Computed values

HfAu4Ga in Cmmm was studied in DFT-r2SCAN, where its Hf quadrupolar asymmetry parameter ηQ equals 0.10.
Within r²SCAN with spin–orbit coupling, tetragonal Ti2CrPtN in P4/mmm is found to have a μ_orb of Cr (spins ∥ c) of 0.023 Bohr magnetons.
Within DFT-r2SCAN, the 193Ir Mössbauer parameters of hexagonal BaIrO3 in P63/mmc is found to have a Mössbauer quadrupole splitting of iridium of 3.98 mm/s, a main component Vzz of the EFG tensor at Ir of 25.8 ×10²¹ V/m² and an Ir quadrupolar asymmetry parameter ηQ of 0.00.
orthorhombic ZrTiFe in Imma was studied in r²SCAN with spin–orbit coupling, where its MCA constant equals 0.024 MJ/m³ and its anisotropy energy E_ani equals 0.0077 meV per magnetic atom.
BiAlO3(11-20) (R3c)/MoS2(0001) (P63/mmc) was studied in r²SCAN+rVV10 with HSE06 band edges (remark: this method missed its lab check), where its band offset CBM(BiAlO3) − CBM(MoS2) equals 0.32 eV.
tetragonal TaMnIr2 in I4/mmm was studied in DFT-r2SCAN, where its main component Vzz of the EFG tensor at Ta equals -1.76 ×10²¹ V/m², its absolute value of eQV_zz/h at the tantalum nucleus equals 135 MHz, its highest NQR transition frequency for Ta equals 28.9 MHz, its main component Vzz of the EFG tensor at Mn equals 0.00 ×10²¹ V/m² and its main component Vzz of the EFG tensor at Ir equals 7.33 ×10²¹ V/m².
Within r²SCAN with spin–orbit coupling, monoclinic Ni5Rh2Cu2 in C2/m is found to have a MCA constant of 0.070 MJ/m³ and an anisotropy energy E_ani of 0.0065 meV per magnetic atom.
SrAuZn3 in I4mm was studied in DFT-r2SCAN, where its absolute value of eQV_zz/h at the gold nucleus equals 122 MHz and its highest NQR transition frequency for Au equals 61.2 MHz.